Simulation summary

HSE06 + one-dimensional multiphonon theory gives the (B_Ga + Li_Ga) complex in GaN (gallium mononitride) (overall spin moment 1 μB when the defect charge is -1, 0 μB when it is -2) (remark: depends on where the coupling is taken; such values missed their lab check badly, and real capture can be far faster) a σ_n (direct multiphonon, 300 K, q = -1) of 3.1e-23 cm², a σ_n (direct multiphonon, 150 K, q = -1) of 4e-24 cm², a σ_n (direct multiphonon, 450 K, q = -1) of 1.4e-22 cm², a direct multiphonon electron capture coefficient at 300 K for the defect in charge state -1 of 8.1e-16 cm³/s and an E_σ for electron capture near 300 K, initial charge state q = -1 of 0.09 eV.
HSE06 + one-dimensional multiphonon theory predicts that the (B_C + V_Si) complex in 4H-carborundum (hexagonal C site plus cubic (k) Si site, M(q = -2) = 1 μ_B, M(q = -3) = 0 μ_B) (remark: the same atoms are lower as another defect; such values missed their lab check badly, and real capture can be far faster) has a σ_n (direct multiphonon, 300 K, q = -2) of 5.1e-20 cm², a σ_n (direct multiphonon, 150 K, q = -2) of 4.4e-21 cm², a σ_n (direct multiphonon, 450 K, q = -2) of 1.6e-19 cm², a direct multiphonon electron capture coefficient at 300 K for the defect in charge state -2 of 1e-12 cm³/s and an E_σ for electron capture near 300 K, initial charge state q = -2 of 0.08 eV.
DD-r²SCAN + one-dimensional multiphonon theory with HSE06 coupling predicts that the (Al_Si + C_Si) complex in β-trisilicon tetranitride (#176) (overall spin moment 1 μB when the defect charge is -2, 0 μB when it is -3) (remark: the pair isn't bound at some charges; the repulsion is overstated; such values missed their lab check badly, and real capture can be far faster) has a σ_n (direct multiphonon, 300 K, q = -2) of 1.8e-19 cm².
HISS + one-dimensional multiphonon theory with HSE06 coupling gives W on In's site next to interstitial O in InGaZnO4 (P2/m) (with its cations ordered, on the In site with 6 O neighbours at a mean 2.19 Å, net spin 1 μB at charge +2 and 0 μB at charge +1, in a metastable form at charge +1) (remark: one charge is never the lowest (negative U); other routes probably dominate; such values missed their lab check badly, and real capture can be far faster) a σ_n (direct multiphonon, 300 K, q = +2) of 4.1e-17 cm².
DD-r²SCAN + one-dimensional multiphonon theory with HSE06 coupling gives Sc_Hf in ordered Hf0.5Zr0.5O2 (#7) (overall spin moment 2 μB when the defect charge is +1, 1 μB when it is 0) (remark: the same atoms are lower as another defect; the host also self-traps holes; from an extrapolated curve; such values missed their lab check badly, and real capture can be far faster) a hole capture cross section by direct multiphonon emission at 300 K for the defect in charge state 0 of 1.6e-14 cm².